First-principles data

- pristine (100) surface of TiN, reaction LaCp3 → La(C5H5)2* + C5H5* (LaCp3 = tris(cyclopentadienyl)lanthanum) at a full inhibitor layer of butanethiol (bound by BuSH → C4H9S* + ½ H2; 5.6 per nm²), less one molecule per cell,, A = 1.78 nm², P = 10 Pa: transition-state theory on optB88-vdW//r2SCAN+rVV10 (remark: not checked against measurements; from a constrained structure, not a true saddle; the reference layer relaxed to a lower form; with estimated vibrations) log10 of the first-order rate constant for reaction of the adsorbed species, in s⁻¹, at 250 °C -42.8
- a-HfO2 with a surface OH coverage of 6.7 per nm², HfCl4 adsorbed on a full inhibitor layer of pivalic acid (bound by tBuCOOH + OH* → C5H9O2* + H2O; 3.3 per nm²), less one molecule per cell,, A = 1.19 nm², P = 10 Pa: transition-state theory on HSE06-D3(BJ)//r2SCAN+rVV10 (remark: not checked against measurements; one patch of a glass that a learned potential made; with estimated vibrations) log10 θ_eq of the intact molecule at 250 °C, neglecting reactions 0.0
- clean (111) surface of copper, reaction [C6H5N]H* + SiH2(NEt2)2 → [C6H5N]SiH2(NEt2)* + HNEt2 (SiH2(NEt2)2 = bis(diethylamino)silane) at a full inhibitor layer of aniline (bound by aniline → C6H6N* + ½ H2; 5.4 per nm²), less one molecule per cell,, cell footprint 1.48 nm²: rev-vdW-DF2//r2SCAN+rVV10 (remark: not checked against measurements; a higher saddle may lie on the way; an unconfirmed saddle) transition-state level, with the zero of energy at the separated reactants 1.96 eV, activation barrier relative to the adsorbed state 2.50 eV
- clean (0001) surface of ruthenium, reaction HfCp(NMe2)3 → C11H22HfN3* + H* (by C-H scission; HfCp(NMe2)3 = (cyclopentadienyl)tris(dimethylamido)hafnium) at a full inhibitor layer of butyl(dimethylamino)dimethylsilane (bound by SiMe2(nBu)(NMe2) → SiC8H20N* + ½ H2; 1.9 per nm²), less one molecule per cell,, A = 1.57 nm², P = 10 Pa: transition-state theory on optB88-vdW//r2SCAN+rVV10 (remark: not checked against measurements; an unconfirmed saddle; assumes that the H is carried off; the inhibitors move aside, over an unknown barrier; with estimated vibrations) log10 of the net rate per site in s⁻¹ at 150 °C, ignoring competing reactions 4.1, log10 of the net rate per site in s⁻¹ at 250 °C, ignoring competing reactions 4.1, log10 of the net rate per site in s⁻¹ at 350 °C, ignoring competing reactions 3.9
- clean (110) surface of tungsten, reaction HfCp(OMe)3 → C8H13HfO3* + H* (by C-H scission; HfCp(OMe)3 = (cyclopentadienyl)trimethoxohafnium) at a full inhibitor layer of butanethiol (bound by BuSH → C4H9S* + ½ H2; 6.1 per nm²), less one molecule per cell,, cell footprint 1.48 nm²: optB88-vdW//r2SCAN+rVV10 (remark: not checked against measurements; the inhibitors move aside, over an unknown barrier; the reference layer relaxed to a lower form) ΔE, separated reactants → adsorbed products 0.54 eV
- Si(110) surface with each topmost Si atom capped by one hydrogen atom, reaction Si-H* + Ge2H6 → Si-GeH2(GeH3)* + H2, cell footprint 1.25 nm²: HSE06-D3(BJ)//r2SCAN+rVV10 (remark: r2SCAN+rVV10 missed its lab check on barriers; a lower path may exist) activation barrier relative to the adsorbed state 2.56 eV, transition-state level, with the zero of energy at the separated reactants 2.19 eV
- a-SiO2 with a surface OH coverage of 4.1 per nm², reaction O-H* + NiCp2 → O-Ni(C5H5)* + CpH (NiCp2 = bis(cyclopentadienyl)nickel), cell footprint 1.45 nm²: r2SCAN+rVV10 (remark: not checked against measurements; one patch of a glass that a learned potential made; the reference surface relaxed to a lower form; the slab has a lower form) ΔE, separated reactants → adsorbed products -0.33 eV, overall reaction energy, separated reactants to separated products 0.47 eV, net reaction energy with reactants and products at infinite separation and the surface annealed 0.27 eV, ΔE_des (gaseous product) 0.80 eV
- Mo(110) + (2×1)-O(3-fold hollow) at θ = 1/2, reaction RuCp2 → Ru(C5H5)* + C5H5* (RuCp2 = bis(cyclopentadienyl)ruthenium), cell footprint 1.12 nm²: RPBE//r2SCAN+rVV10 (remark: not checked against measurements) ΔE, separated reactants → adsorbed products 1.28 eV